Simulation summary

compound	case	theory	remark	isotropic ²⁹Si hyperfine coupling a [MHz]	axial ²⁹Si hyperfine coupling b (A∥ = a + 2b) [MHz]
4H-SiC	Al–Al defect pair (Al_{Si}–Al_{Si}), 4H polytype, charge -1, spin 1/2, on the hexagonal site of Si and the hexagonal site of Si, about Cs symmetry, nucleus: Si with 4 C at 1.85 to 1.90 Å, 3.57 Å from the atom with the most spin, mean of 4 alike	HSE06	the isotropic part lacks core polarization	9.30	0.14